1. InGaZnO4 in the amorphous state, O atom (bonded to 2 In and 1 Ga; 2.67 Å from the defect) at interstitial H (charge -1; as a hydroxyl; nearest metals Zn at 2.6 Å, Zn at 2.7 Å, In at 2.7 Å, Ga at 3.1 Å and Ga at 3.3 Å): DFT (r2SCAN) (remark: not checked against measurements; a learned potential made the glass; metals trap two of the electrons, and in HSE06 such forms are almost never as stable as charge +1; includes a lasting rearrangement of the glass; without the cell's charged background, about 0.2 eV higher per unit of positive charge; with the core hole its sign may differ) initial-state O 1s core-level shift (CLS) from the mean O binding energy in the defect-free film -0.23 eV, O 1s binding energy shift in the initial-state approximation, relative to the same atom without the defect 0.11 eV